DFT results

## MoCo3 (I4/mmm), neutral cobalt-on-molybdenum antisite defect, 32-atom supercell
PBEsol+DMFT results
largest paramagnetic-state d-shell local moment at long times: 0.798 μ_B
max. d-shell μ_inst: 1.769 μ_B

## ordered In0.5Al0.5Sb (R3m), neutral antimony-site vacancy (next to 1 Al and 3 In), 32-atom supercell
DFT (r2SCAN) results
average outward relaxation of the first-neighbor shell around the defect: -0.229 Å
maximum displacement of a host atom from its unrelaxed position: 0.379 Å

## Pt2CuIn (I4/mmm), neutral Cu-on-Pt antisite, 32-atom cell
HSE12s results
D(E) averaged from about 0.4 eV below to about 0.4 eV above EF: 0.218 states/eV per atom

## Mg6Rh2Pd (P-3m1), silver substituting for magnesium (next to 3 Mg, 1 Pd and 3 Rh), substituted fraction x = 1/24
DFT (r2SCAN) results
unit cell dimension a: 4.529 Å
length of lattice vector c: 8.421 Å
⟨dNN⟩ (dopant site, 7-fold coordination): 2.743 Å
per-atom volume change ΔV/V0: -0.578 %

## (11-20)-oriented SrAl surface (R-3m), d_slab = 8.9 Å
hybrid DFT (HSE06) results
theoretical Eg: 0.00 eV

## Ti2Co3Si (P63/mmc), (10-10) surface, 12.4 Å film
DFT (r2SCAN) results
D(E) averaged from about 0.2 eV below to about 0.2 eV above EF: 0.960 states/eV per atom

## Ba2Se3 (Cmc2_1), neutral native selenium interstitial, Se-rich limit, 30-atom supercell
BLYP results
remark: doubtful: it includes the strain energy of another functional's geometry
formation energy E_f: 0.53 eV

## (10-10)-oriented In2AlN3 surface (P-3m1), d_slab = 10.9 Å
hybrid DFT (HSE06) results
theoretical Eg: 0.00 eV